crystal; symmetry; system; functional; remark; result
Pb2HgSe2Te; P-3m1; -; DFT-r2SCAN; doubtful: the gap is so narrow that the bands may be inverted; electron effective mass 0.18 m_0
W4Si3Ge5; Imm2; -; DFT-r2SCAN; -; lowest zone-center optical phonon frequency (negative if imaginary) 130.3 1/cm
La3O4At; P4/mmm; -; DFT-PBEsol; without LO-TO splitting; highest Γ-point phonon frequency 505 1/cm
Mg2LaHgP3; P63/mmc; ε_[11-20] = +2.4%, uniaxial; DFT-r2SCAN; without LO-TO splitting; highest Γ-point phonon frequency 385 1/cm